Simulation summary

1. LaTeCl in P6<sub>3</sub>mc: r2SCAN+rVV10 computed band gap 2.52 eV
2. zinc-blende BeS in F-43m: PBE computed band gap 3.15 eV [measured: band gap = 5.5 eV]
3. ScHf4N5 in I4/m, -2% uniaxial strain along [110]: PBEsol computed band gap 0.00 eV
4. Fe2Co4InAl in R-3m, +1.2% biaxial strain in the (0001) plane: PBE computed band gap 0.00 eV
5. D023 hafnium trialuminide, +2.25% biaxial (100) strain at constant perpendicular cell length: PBE computed band gap 0.00 eV [measured: unstrained HfAl3 (I4/mmm): band gap = 0 eV (metallic, no gap)]
6. In2CN in R-3m, on the lattice of Sc2CN: PBE computed band gap 0.00 eV
7. BAl2AsSb2 in P3m1: revPBE (remark: doubtful: the gap is so narrow that the bands may be crossed or inverted) computed band gap 0.10 eV
8. Ag2Ni3Sn2 in C2/m, -1.2% biaxial strain in the (001) plane: PW91 computed band gap 0.00 eV